We ran r2SCAN+rVV10 on the (1 0 6) facet of Pd3SeS2 in #131 and found that its surface energy σ is 0.9 J/m^2. We ran DFT-PBEsol on the (0 0 1) facet of ZnIr5NiLi3 in #8 (NSP calculation) and found that its surface energy σ is 2.0 J/m^2. We ran r2SCAN+rVV10 on the (1 0 0) facet of MgCs2GeTe4 in #15 and found that its surface energy σ is 0.3 J/m^2. We ran DFT-r2SCAN on the (110) surface of Hf3Co2Cu2Sb4 in P-4m2 (no spin) and found that its surface energy σ is 1.4 J/m^2.